Simulation summary

| crystal | symmetry | case | functional | remark | result |
|---|---|---|---|---|---|
| monoclinic Ga5In3N8 | Pm | biaxially strained by +1.5% in the (001) plane, cell otherwise fixed | MACE-MPA-0 (machine-learned potential) | - | energy relative to the unstrained cell 5.517 meV/atom; mean in-plane stress, positive in tension 4.336 GPa |
| Y4GaN5 | R-3m | - | MACE-MPA-0 (machine-learned potential) | - | volume 14 Å³/atom |
| trigonal N3Sc2Y | P-3m1 | - | PET-OMat-S (machine-learned potential) | - | volume 13 Å³/atom |
| trigonal Fe2Mn | P-3m1 | - | LDA | doubtful: it includes the strain energy of another functional's geometry | energy of formation 0.1 eV/atom |